First-principles data

r²SCAN predicts that N4 O1 Ti4 [#87] has a G of 169 GPa and a tensile modulus of 415 GPa. r²SCAN gives AcAgAlNbO6 [R3] a G of 94 GPa and a tensile modulus of 244 GPa.